| Crystal | Case | Theory | Remark | Result |
|---|---|---|---|---|
| amorphous SiO2 with a surface OH density of 4.1 nm⁻² | C atom (in a molecule with no bond to the surface; bonded to 3 H and Si; one of 3 alike) of intact adsorbed SiMe3Cl, adsorbate coverage of 0.69 per nm² | HSE06 ΔSCF on r2SCAN+rVV10 geometries | its lab check passed, but had no case like this; one small patch, and a learned potential made the glass; the surface is metastable, as it has a lower form | C 1s core-electron binding energy (CEBE) from the adsorbate-free substrate's vacuum level on a scale anchored to one measured line 289.51 eV |
| OH-terminated m-HfO2(-111) (terminal OH: 2.3 nm⁻², bridging OH: 2.3 nm⁻²) | C atom (in C2H5Zn; bonded to 2 H, C and Zn) of the adsorbed product of the step O-H* + ZnEt2 → O-ZnEt* + C2H6, adsorbate coverage of 0.76 per nm² | r2SCAN ΔSCF on r2SCAN+rVV10 geometries | its lab check passed, but had no case like this; the product may have lower forms | C 1s core-electron binding energy (CEBE) from the adsorbate-free substrate's vacuum level on a scale anchored to one measured line 288.67 eV |
| gaseous (diisopropylamino)silane (SiH3(NiPr2)) | C atom (bonded to 3 H and C; one of 4 alike), isolated molecule | r2SCAN ΔSCF on r2SCAN+rVV10 geometries | - | vacuum-referenced C 1s core-level binding energy calibrated against one experimental peak 290.32 eV; ΔEB(C 1s) relative to C bound to 4 H in CH4(g) -0.52 eV; initial-state contribution to the C 1s core-level shift relative to C bonded to 4 H in gas-phase CH4 0.27 eV; final-state effect on the C 1s core-electron binding energy shift from C bonded to 4 H in gaseous CH4 -0.79 eV |
| clean Ir(111) surface | C atom (in C8H13Pt; bonded to H, 2 C and Pt; one of 2 alike) of the adsorbed product of the step Pt(MeCp)Me3 → Pt(MeCp)Me2* + Me*, adsorbate coverage of 0.98 per nm² | PBEsol ΔSCF on r2SCAN+rVV10 geometries | its lab check passed, but had no case like this; the product may have lower forms | C 1s core-electron binding energy (CEBE) from EF on a scale anchored to one measured line 284.16 eV |
| Ru(0001), with a quarter layer of O in hcp hollows (2×2) | C atom (bonded to 2 H and 2 C; one of 2 alike) of intact adsorbed BuNH2, coverage 0.99 per nm² | RPBE ΔSCF on r2SCAN+rVV10 geometries | its lab check passed, but had no case like this; the hole is probably overscreened in this small cell | C 1s core-electron binding energy (CEBE) from EF on a scale anchored to one measured line 284.97 eV |
| GaN(0001) with its top Ga layer fully capped by OH and H2O in a 3:1 ratio | C atom (in C3H9Si; bonded to 3 H and Si; one of 3 alike) of the adsorbed product of the step O-H* + SiMe3(NMe2) → O-SiMe3* + HNMe2, adsorbate coverage of 0.95 per nm² | HSE06 ΔSCF on r2SCAN+rVV10 geometries | its lab check passed, but had no case like this; the slab has an unscreened polarization field; the surface is metastable, as it has a lower form; the slab's own field lowers the top's lines by roughly 0.2 eV against the substrate's; the product may have lower forms | C 1s core-electron binding energy (CEBE) from the adsorbate-free substrate's vacuum level on a scale anchored to one measured line 288.81 eV |
| bare MgO(100) | C atom (bonded to 3 H and C) of intact adsorbed acetic acid, coverage 0.71 per nm² | HSE06 ΔSCF on r2SCAN+rVV10 geometries | at best metastable, as a reacted form is lower | C 1s core-electron binding energy (CEBE) from the adsorbate-free substrate's vacuum level on a scale anchored to one measured line 290.98 eV |
| pristine TiN(100) | C atom (bonded to H and 2 C, and to Ti of the surface; C-C 1.48 Å, C-surface Ti 2.26 Å) of intact adsorbed pyridine, adsorbate coverage of 0.86 per nm² | RPBE ΔSCF on r2SCAN+rVV10 geometries | its lab check passed, but had no case like this | C 1s core-electron binding energy (CEBE) from EF on a scale anchored to one measured line 283.85 eV |
| bare RuAl(110) | C atom (bonded to 2 O and C, and to Ru of the surface) of intact adsorbed EtCOOH, coverage 1.00 per nm² | RPBE ΔSCF on r2SCAN+rVV10 geometries | its lab check passed, but had no case like this | C 1s core-electron binding energy (CEBE) from EF on a scale anchored to one measured line 286.61 eV |
| bare NiSi(010), in the setting Pnma, whose b is the shortest axis | C atom (bonded to 2 O and C, and to Si of the surface) of intact adsorbed acetic acid, coverage 0.89 per nm² | RPBE ΔSCF on r2SCAN+rVV10 geometries | its lab check passed, but had no case like this; the thin slab distorts; the surface is metastable, as it has a lower form; at best metastable, as a reacted form is lower | C 1s core-electron binding energy (CEBE) from EF on a scale anchored to one measured line 286.79 eV |
| clean CoSi2(111) with the surface stacking sequence Si/Co/Si | C atom (bonded to H, O and 2 C) of intact adsorbed iPrOH, adsorbate coverage of 0.91 per nm² | r2SCAN ΔSCF on r2SCAN+rVV10 geometries | its lab check passed, but had no case like this | C 1s core-electron binding energy (CEBE) from EF on a scale anchored to one measured line 286.87 eV |
| Mo(110), with half a layer of O in threefold hollows (2×1) | C atom (in C2H6Ga; bonded to 3 H and Ga; one of 2 alike) of reacted GaMe3 (split into C2H6Ga (on O) and CH3 (on Mo)), coverage 0.89 per nm² | PBEsol ΔSCF on r2SCAN+rVV10 geometries | its lab check passed, but had no case like this; other products may be lower | C 1s core-electron binding energy (CEBE) from EF on a scale anchored to one measured line 283.94 eV |